DD-r2SCAN run on monoclinic HfO2 in P21/c, Br on O's site, on the O site with 3 Hf neighbours at a mean 2.08 Å, net spin 1 μB at charge +2 and 0 μB at charge +1 (remark: it has rearranged away from the named sites; one charge is never the lowest (negative U); such values missed their lab check) finished: PL band width W(0 K) for electron capture by the +2 state = 0.54 eV
HISS run on alpha-quartz SiO2, Au at an interstitial site, total magnetic moment 1 μB for q = +2 and 0 μB for q = +1 (remark: such values missed their lab check) finished: PL band width W(0 K) for electron capture by the +2 state = 0.61 eV
DD-r2SCAN run on wurtzite GaN in P63mc, no. 186, W at an interstitial site, spin magnetic moments of 2 and 1 μB in charge states +2 and +1, respectively, metastable in charge state +2 (remark: such values missed their lab check) finished: PL band width W(0 K) for electron capture by the +2 state = 0.28 eV
HISS run on 4H-SiC, substitutional Cl on the C site, at the h site of C, total magnetic moment 0 μ_B for q = +1 and 1 μ_B for q = 0 (remark: the spin is unsure; such values missed their lab check) finished: emission FWHM at 0 K for hole capture in charge state 0 = 0.50 eV